1. low-density amorphous InGaZnO<sub>4</sub> (4.75 g/cm³), Zn atom (neighbours O at 1.90, 1.93 and 1.97 Å; H at 1.82 Å; nearest metal Zn at 2.80 Å; 1.82 Å from the defect) at an O vacancy holding two H (charge 0; as two H on metals; the missing O was bonded to 1 In and 3 Zn; nearest metals Zn at 1.8 Å, In at 1.9 Å, Zn at 2.0 Å, Zn at 3.2 Å and Zn at 3.2 Å): LAK on r2SCAN geometries (remark: such values missed their lab check; a learned potential made the glass; includes a lasting rearrangement of the glass) ⁶⁷Zn C_Q 24.6 MHz, asymmetry parameter of the nuclear quadrupole interaction 0.60
2. wurtzite aluminum nitride, substitutional manganese on the aluminum site, charge 0, spin 2, about C3v symmetry, nucleus: Al with 4 N at 1.89 to 1.92 Å, 4.93 Å from the atom with the most spin: DD-PBE0 on HSE06 geometries (remark: the isotropic part lacks core polarization) a<sub>iso</sub>(²⁷Al) 0.22 MHz, ²⁷Al anisotropic hyperfine constant b (A∥ = a + 2b) 0.15 MHz